{"compound": "scandium tantalum germanide (ScTaGe)", "space_group": "P4/nmm, tetragonal", "system": "(001) slab", "method": "r2SCAN meta-GGA", "work function φ [eV]": 2.60}
{"compound": "LiH9C5O2", "space_group": "P21/c", "method": "r2SCAN+rVV10", "net magnetization [Bohr magnetons per atom]": 0.00}
{"compound": "tantalum sulfide (Ta3S4)", "space_group": "P6_3/m, hexagonal", "method": "r2SCAN meta-GGA", "mass per unit volume [g/cm³]": 8.30, "formation energy with respect to competing phases [meV per atom]": 22, "cohesive energy [eV per atom]": 6.24, "DOS(EF) [per eV per atom]": 0.44}
{"compound": "intermetallic Nd2Fe4Rh13", "space_group": "R3m, rhombohedral", "method": "r2SCAN meta-GGA", "remark": "4f moments left out", "largest atom-resolved magnetic moment [Bohr magnetons]": 3.43, "Js [T]": 0.00, "magnitude of the spin polarisation of the Fermi-level density of states [%]": 0.00, "E(lowest non-FM order) − E(FM) [meV per magnetic atom]": -10}
{"compound": "Pd4Te3Cl4", "space_group": "P-1, triclinic", "method": "DD-r2SCANH with spin-orbit coupling", "theoretical band gap [eV]": 1.31}
{"compound": "yttrium copper antimonide (Y2CuSb4)", "space_group": "P-4m2, tetragonal", "method": "r2SCAN+rVV10", "mass per unit volume [g/cm³]": 6.92, "formation energy with respect to competing phases [meV per atom]": 7, "cohesive energy [eV per atom]": 4.23, "DOS(EF) [per eV per atom]": 0.31}
{"compound": "barium neodymium indium oxide (BaNdInO4)", "space_group": "P2_1/c, monoclinic", "method": "r2SCAN meta-GGA", "shear modulus G [GPa]": 48, "modulus of elasticity [GPa]": 127}
{"compound": "Hg7Cd8RuTe8S8", "space_group": "P1", "method": "r2SCAN+rVV10", "volume [Å3/atom]": 29.0}